{"compound": "gaseous ReOCl", "system": "name: chlorooxorhenium", "method": "r2SCAN-D4//ωB97X-D3(BJ)", "electronic energy of the quintet relative to the triplet [eV]": 0.29}
{"compound": "gaseous Ta(SH)2⁻", "system": "triplet, anion of: bis(sulfanyl)tantalum", "method": "B2GP-PLYP-D3(BJ)//ωB97X-D3(BJ)", "remark": "a ground state's spin is unsure", "electronic energy of the quintet relative to the triplet [eV]": 0.48}